Computed values

HSE06 ΔSCF on r²SCAN+rVV10 geometries gives a surface Hf atom (bonded to 6 O, and to O of the adsorbate; 1.9 Å below the adsorbate-free surface's top heavy atom; one of 4 alike) beside intact adsorbed Cr(CO)6 on hydroxylated monoclinic HfO2(-111), with 2.3 terminal OH and 2.3 bridging OH per nm² (coverage 0.76 per nm²) (remark: its lab check passed, but had no case like this; its calibration, in a metal, may not carry over; a bond of the surface opens; less sure, as electrons probably drifted into a level that the hole pulls down; less sure for a transition metal in a compound) an E_B(Hf 4f7/2) (adsorbate-free surface E_vac = 0, calibrated to one experimental line) of 21.41 eV.